1. InGaAl4Sb6 (P3m1): HLE17 electron band mass 0.05 mₑ
2. Rb<sub>4</sub>SiCN<sub>4</sub> (C2/m): PBEsol electron band mass 0.60 mₑ
3. BSiSbN<sub>4</sub> (R3): r²SCAN electron band mass 0.63 mₑ
4. ZnCd<sub>3</sub>Te<sub>3</sub>Se (R3m): r²SCAN+D3(BJ) electron band mass 0.10 mₑ
5. SrLiAs (P6<sub>3</sub>/mmc): HISS electron band mass 0.41 mₑ
6. Ag2ZnGeS2Se2 (Fmm2, No. 42): r²SCAN electron band mass 0.11 mₑ
7. Ba2ScAlO5 (Imma): SCAN+rVV10 electron band mass 0.61 mₑ
8. MgHgSi2As4 (I-4): MN15-L electron band mass 0.20 mₑ